First-principles data

[r2SCAN+rVV10 with HSE06 band edges] Pb2ZrTiO6 (100) (I4mm) [perovskite (110)]/TiPtGe (110) (F-43m) junction, coincidence cell 2: valence band offset (film relative to the substrate) = -2.31 eV
[r2SCAN+rVV10 with HSE06 band edges] GdTaO4 (010) (P2/c)/InS (100) (Pnnm) junction (remark: 4f levels left out): valence band offset (film relative to the substrate) = -2.27 eV, conduction band offset (film relative to the substrate) = 1.44 eV
[r2SCAN+rVV10 with HSE06 band edges] AlInN2 (100) (Pmc21) [wurtzite (11-20)]/Sb2Se3 (100) (Pnma) junction: valence band offset (film relative to the substrate) = -0.982 eV, conduction band offset (film relative to the substrate) = 0.192 eV
[r2SCAN+rVV10 with HSE06 band edges] SrMoO4 (112) (I41/a)/Ca2Si (001) (Pnma) junction: valence band offset (film relative to the substrate) = -4.93 eV, conduction band offset (film relative to the substrate) = -0.429 eV